DFT results

Compound	System	Theory	Shortest bond from adsorbate N to surface Cu [Å]
NH3 adsorbed on bare Cu(100)	coverage 0.99 per nm², intact	vdW-DF2	2.18